Calculations on atomic H adsorbed on Ru(0001) precovered with 0.6 cymene per nm² (1.59 nm² cell, cymene: p-cymene) with rev-vdW-DF2 (remark: this method missed its lab check on clean surfaces; the clean surface's cell may differ in width) yield a change in E$_{ads}$ with respect to the pristine surface (positive = less strongly bound) of 0.06 eV.